DFT results

1. BeZn2CdS4 (space group P-42m): G0W0+BSE 589 nm refractive index with excitonic contributions included 2.480
2. MgGaAlSeSTe2 (space group P1): G0W0+BSE 589 nm refractive index with excitonic contributions included 2.708